Calculations on barium cuprate (No. 123) with r²SCAN+U yield a formation energy of -1.85 eV per atom.